Calculated properties

FeNaF6 (P42nm) / r²SCAN+U / m_n* parallel to the (001) plane: 7.5 m_e
K8(H6TeO6)(P8O24)·2H2O (P-1) / DFT-r2SCAN / bulk-to-shear modulus ratio: 2.54 / v_l: 4.16 km/s / transverse sound velocity: 2.11 km/s / mean sound speed: 2.37 km/s / T_D: 297 K / minimum lattice contribution to the thermal conductivity: 0.83 W/(m K)
Rh2MgSc (P4/mmm) / DFT-r2SCAN / σ_abs/V for a small spherical nanoparticle in water at λ = 400–700 nm: 20 μm²/μm³ / σ_abs/V for a small spherical nanoparticle in water at λ = 700–1350 nm: 7.0 μm²/μm³
BiLaO4 (C2/c) / GW (G₀W₀@r²SCAN) / calculated E_g^dir: 2.71 eV / QP renormalization factor Z_VBM: 0.72 / quasiparticle weight at the conduction band minimum: 0.78 / calculated band gap in the presence of spin-orbit coupling: 2.66 eV / calculated smallest same-k valence-to-conduction gap with SOC: 2.74 eV
L12 Co3Nb (Pm-3m) / DFT-r2SCAN / PDOS(E_F) of niobium 4d orbitals per eV per atom of Nb: 0.13 / PDOS(E_F) of cobalt 3d orbitals per eV per atom of Co: 0.78
Mo5SiP2 (Immm) / DFT-r2SCAN / Mo–P nearest-neighbor distance: 2.38 Å / Mo–Si nearest-neighbor distance: 2.71 Å
ZrIrPtCu (Pmmm) / DFT-r2SCAN / elastic stiffness C11: 323 GPa / elastic stiffness C12: 182 GPa / elastic stiffness C13: 170 GPa / elastic stiffness C22: 304 GPa / elastic stiffness C23: 172 GPa / elastic stiffness C33: 306 GPa
PtTeBr2 (P-1) / r²SCAN+rVV10 / m_e*: 0.44 m_e